Calculated properties

wurtzite-structure (B4) CoO(0001) with 5.7 bridging OH per nm², standing in for the native oxide of cobalt, tricarbonyl(trimethylenemethane)ruthenium adsorbed on a full inhibitor layer of (dimethylamino)trimethylsilane (bound by SiMe3(NMe2) + H* → SiC3H9* + C2H7N; 2.8 per nm²), 1.40 nm² periodic slab model by r2SCAN+rVV10 (remark: not checked against measurements) -> molecular adsorption energy (negative if bound) -0.38 eV
hydroxylated (-111) surface of monoclinic HfO2 with terminal and bridging OH coverages of 2.3 and 2.3 nm⁻², respectively, HfCl4 adsorbed on a full inhibitor layer of butanethiol (bound by BuSH + OH* → C4H9S* + H2O; 3.8 per nm²), 1.31 nm² periodic slab model by transition-state theory on ωB97M-V//r2SCAN+rVV10 (remark: not checked against measurements; it binds more strongly between the inhibitors; rates may be too high at low temperature; with estimated vibrations) -> Arrhenius activation energy of molecular desorption (250 °C) 1.16 eV, log10 of the rate constant of molecular desorption in s⁻¹ (150 °C) 4.5, log10 of the rate constant of molecular desorption in s⁻¹ (250 °C) 7.2, log10 of the rate constant of molecular desorption in s⁻¹ (350 °C) 9.0
Si0.5Ge0.5(100)-(2×1), with one H on each dimer atom, B2H6 adsorbed, 1.22 nm² cell by HSE06-D3(BJ)//r2SCAN+rVV10 (remark: not checked against measurements; one random arrangement of the alloy) -> molecular adsorption energy (negative if bound) -0.27 eV
disordered RuO2 adlayer on Ru(0001) with surface OH coverage of 3.8 per nm² (model of native RuOx on Ru), reaction O-H* + Mo(NMe2)4 → O-Mo(NMe2)3* + HNMe2 (Mo(NMe2)4 = tetrakis(dimethylamido)molybdenum), 1.57 nm² periodic slab model by optB88-vdW//r2SCAN+rVV10 (remark: r2SCAN+rVV10 missed its lab check on barriers; a lower path may exist; includes a change of the surface's moments; includes a rearrangement of the surface; its electronic state is in doubt; one patch of a glass that a learned potential made) -> activation barrier (from the adsorbed state) -0.13 eV